Computed values

At the r2SCAN+rVV10 with PBEsol's Born charges and ε∞ level, perovskite-type SrHfO$_{3}$ in which cadmium replaces 1 of the strontium atoms in 8 formula units (stress-free P$\bar{4}$m2 reference state, axes a$_{pc}$ ≤ b$_{pc}$ ≤ c$_{pc}$, monodomain at 0 K, fixed-strain boundary conditions) (remark: not checked against measurements) shows an effective dielectric constant along the c axis over a ±1 MV/cm field range of 35.5, a P$_{c}$(E$_{c}$ = 1 MV/cm) − P$_{c}$(0) for a field along c of 3.06 μC cm⁻² and a stored energy density at 1 MV/cm along the c axis of 1.54 J/cm³.